Simulation summary

| compound | symmetry | case | theory | remark | result |
|---|---|---|---|---|---|
| am-Al₂O₃ with a surface OH concentration of 7.2 per nm² | - | C atom (bonded to O and 3 C) of intact adsorbed tBuOH, coverage 0.90 per nm² | HSE06 ΔSCF on r2SCAN+rVV10 geometries | one small patch, and a learned potential made the glass; the surface is metastable, as it has a lower form | C 1s core ionization energy (relative to the vacuum level of the surface with no adsorbate, calibrated using one experimental peak) 292.96 eV |
| 3C-SiC | F-43m | Rh on Si's site, charge +1, no free-carrier scattering, 1e20 defects/cm³ | r2SCAN + T-matrix and Boltzmann transport | this method missed its lab check on dopants that give free carriers | ⟨τ_ph-def⁻¹⟩ at 2 THz (mass difference only) 0.58 ns⁻¹; ⟨τ_ph-def⁻¹⟩ at 3 THz (mass difference only) 4.3 ns⁻¹; ⟨τ_ph-def⁻¹⟩ at 4 THz (mass difference only) 26 ns⁻¹; ⟨τ_ph-def⁻¹⟩ at 6 THz (mass difference only) 350 ns⁻¹; ⟨τ_ph-def⁻¹⟩ at 8 THz (mass difference only) 91 ns⁻¹; ⟨τ_ph-def⁻¹⟩ at 12 THz (mass difference only) 57 ns⁻¹ |
| polar Pca2₁ ZrO₂ with cation-site Ta and anion-site N fractions of 3.12% and 1.56% respectively | - | stress-free, one quasi-random Zr31TaO63N cell, lowest unconstrained path found for polarization reversal in 32 formula units | r2SCAN+rVV10 | - | V_TS per cation 33.91 Å3; calculated band gap (at the transition state) 4.20 eV |
| MoAl5 | P6322 | - | optB88-vdW//rev-vdW-DF2 | - | formation enthalpy -0.23 eV/atom |